antipolar Pbca ZrO2 co-doped with 3.12% Sc on the cation sublattice and 1.56% H on the anion sublattice, 0 GPa, Zr31ScO63H quasirandom supercell, single configuration / LDA (remark: not checked against measurements) / ΔE relative to the polar Pca2_1 phase: -12.0 meV per formula unit
antipolar Pbca phase of ZrO2 with Sc and V substituted on 9.38% and 9.38% of the cation sites, respectively, 0 GPa, Zr26Sc3V3O64 quasirandom supercell, single configuration / r2SCAN+rVV10 (remark: not checked against measurements) / ΔE relative to the polar Pca2_1 phase: 18.3 meV per formula unit
antipolar Pbca phase of HfO2 with Mg and Mo substituted on 3.12% and 3.12% of the cation sites, respectively, 0 GPa, Hf30MgMoO64 quasirandom supercell, single configuration / GGA-PBEsol (remark: not checked against measurements) / ΔE relative to the polar Pca2_1 phase: -16.5 meV per formula unit
C-doped tetragonal (P42/nmc) Hf0.5Zr0.5O2 with C on 3.12% of anion sites and charge-compensating O vacancies on 3.12% of O sites, 0 GPa, Hf16Zr16C2O60 quasirandom supercell, single configuration / LDA (remark: the same calculation in r2SCAN+rVV10 missed its lab check) / ΔE relative to the polar Pca2_1 phase: -10.0 meV per formula unit